DFT results

alpha-nickel sulphide [P6_3/mmc] by DFT-PBE -> lattice constant a 3.451 Å, lattice constant c 5.190 Å, density 5.631 g/cm³, mean distance to the nearest neighbour 2.378 Å, shortest distance from S to its first shell of neighbours 2.378 Å, longest distance from S to its first shell of neighbours 2.378 Å; vs measured: a = 3.42, c = 5.3 Å (β, B8), density 5.5 g/cm³ (NiAs type)
hexagonal Cd4P2Se [P-6m2] by DFT (LDA) -> formation energy -0.03 eV per atom
hexagonal SnSbF [P-6m2], P = 8 GPa by PBE+D3(BJ) -> volume 18.6 Å³ per atom
tetragonal Mg4SiGe [P4/mmm], uniaxially strained by +3% along [100] by DFT-PBE -> lowest optical phonon at the zone centre (negative if imaginary) 127.7 cm⁻¹